Computed values

compound	symmetry	case	functional	remark	result
Ba4N2HI	R-3m, no. 166	-	DFT-HSE06	-	lowest optical phonon at the zone centre (negative if imaginary) 24.32 cm⁻¹
CrCo2Te4	P-42m, no. 111	-	BEEF-vdW	not the ground state; doubtful	density of states within about 0.2 eV of the Fermi level 0.802 states/eV per atom; spin polarisation near the Fermi level 38.65 %; shear modulus (Hill average) 6.58 GPa; Young's modulus (Hill average) 17.02 GPa; elastic constant C11 38.15 GPa; elastic constant C12 1.83 GPa
2H-tungsten telluride	-	-	rev-vdW-DF2	-	energy relative to the R3m structure -4.46 meV/atom
In2ScYN4	I4/mmm, no. 139	under an applied pressure of 16 GPa	DFT-PBEsol	-	lowest optical phonon at the zone centre (negative if imaginary) 123.3 cm⁻¹